DFT results

Q: What does PBE0-D3(BJ)//ωB97X-D3(BJ) give for gaseous TiCl3(OtBu) (name: (tert-butoxo)trichlorotitanium) (remark: not checked against measurements)?
A: The ionisation energy (vertical) is 10.47 eV, the vertical electron affinity is 1.40 eV, the adiabatic electron affinity is 2.10 eV and the anion vertical electron detachment energy (VEDE) is 2.68 eV.

Task: estimate the r²SCAN+rVV10 result for a free-standing Hf₀.₅Zr₀.₅O₂ slab (parent phase: monoclinic P21/c, orientation: (001), cation layers: 6) (alternating Hf and Zr planes, 2 O per surface per 27 Å² cell replaced by 2 F each) (remark: not checked against measurements).
Answer: in-plane surface stress τ in the direction of the 5.11 Å cell vector (positive in tension) -0.55 N/m, surface stress component perpendicular to the 5.11 Å axis (positive in tension) -0.66 N/m and absolute value of the shear surface stress τ_xy with x parallel to the 5.11 Å lattice vector 1.40 N/m

Task: estimate the LAK on r²SCAN geometries result for an O atom (neighbours Ga at 1.84 Å (which has 3 O), Zn at 1.99 Å (4 O), In at 2.06 Å (6 O); 3.07 Å from the defect) at an O vacancy holding one H (charge 0; as H on metal; the missing O was bonded to 1 Ga and 2 Zn; nearest metals Ga at 1.8 Å, Zn at 1.9 Å, Zn at 2.1 Å, Zn at 2.8 Å and Zn at 3.8 Å) in amorphous InGaZnO4 of low density (5.24 g/cm³) (remark: not checked against measurements; a learned potential made the glass; it may ionize in a larger cell; this form is never the stable one in HSE06).
Answer: A_iso(¹⁷O) -68.0 MHz, smallest-magnitude principal value of the ¹⁷O hyperfine tensor -50.0 MHz, ¹⁷O hyperfine coupling A_yy (intermediate-magnitude principal value) -50.0 MHz and largest-magnitude ¹⁷O A-tensor principal component -104 MHz

Task: estimate the rev-vdW-DF2 result for Al-terminated Al₃Ta(110) with O at the transition state for inward diffusion (the most weakly bound atom of an adsorbed layer of 10.0 O atoms/nm² (7 per cell), with the others left on the surface, between its most stable site up to 2.15 Å deep and that 2.15 to 5 Å deep).
Answer: O vibrational frequency (lower of two transverse modes, frozen lattice) 545 cm-1 and frozen-host vibration frequency of the oxygen atom for the harder of its two modes transverse to the path 589 cm-1

Task: estimate the r²SCAN+rVV10 result for the etch step (*O)2SiF2 + Cl2(g) → (*O)SiClF2 + *OCl (Cl2 breaking the Si-O back bond; once the site has reacted with 1 HF) on amorphous SiO2 with 1.4 free OH per nm² (at the Si that starts bonded to F at 1.58, F at 1.58, O at 1.59 and O at 1.60 Å, whose 1.59 Å bond breaks, 1.45 nm² cell) (remark: one patch of a glass that a learned potential made; one site of one small amorphous model; the surface is metastable, as it has a lower form).
Answer: calculated E_g of the thin slab before reaction, surface states included 5.88 eV, calculated band gap of the thin slab at the transition state, including surface states 3.56 eV and calculated thin-slab band gap including surface states with the products adsorbed 3.94 eV

Task: estimate the rev-vdW-DF2 result for the reaction Ir(Me-amd)(CO)* → Ir(CO)* + Me-amd* on Ir(111) (Me-amd: N,N'-dimethylacetamidinate) (remark: this method puts whole depositions too far uphill).
Answer: ΔE_r (each adsorbed species calculated separately) 0.19 eV

Task: estimate the rev-vdW-DF2 result for tantalum phosphide (Ta₅P₃) (Pnma, no. 62) (remark: not checked against measurements).
Answer: enthalpy of formation at 298 K from solid Ta and black phosphorus (harmonic approximation) -0.770 eV atom⁻¹

Q: What does scalar-relativistic r²SCAN give for a pair of neutral Ga and Xe atoms in vacuum (state: lowest found, energy reference: free atoms) (remark: not checked against measurements)?
A: The interaction energy at a separation of 0.3 Å is 9959.9 eV, the interaction energy at a separation of 0.35 Å is 6728.2 eV, the interaction energy at a separation of 0.4 Å is 4733.2 eV, the interaction energy at a separation of 0.45 Å is 3330.7 eV, the interaction energy at a separation of 0.5 Å is 2396.9 eV and the interaction energy at a separation of 0.6 Å is 1342.6 eV.